α-cristobalite SiO2(101) with 4.9 single silanols per nm², band of the antisymmetric C-H stretch of CH3 bonded to O (2 modes per cell) at the reacting site after the step O-H* + Hf(MeCp)2Me(OMe) → O-Hf(MeCp)Me(OMe)* + MeCpH, 1.6 nm² cell by r²SCAN+rVV10 (remark: not checked against measurements; the product may have lower forms) => surface-normal component of the infrared intensity per cell 17 km/mol